Q: What does rev-vdW-DF2 give for H occupying an interstitial site under the (131) surface of TiSi2 in the C54 structure with mixed Si/Ti termination (axis order a < b < c, 1.4 H·nm⁻², most stable site in the 2.15–4.3 Å subsurface region) (remark: this method missed its lab check on pure metals)?
A: The incorporation energy of H with μ_H = ½ E(H2) (gas-phase molecule, negative if exothermic) is 0.42 eV and the ΔE vs. H(ads) is 0.70 eV.